DFT results

vdW-DF-cx predicts that Cd2Fe3Si (R-3m) has a DOS within ~0.2 eV of EF of 0.736 states/eV per atom, a spin polarisation near the Fermi level of -51.93 % and a largest single-site spin moment (m_max) of 2.022 Bohr magnetons.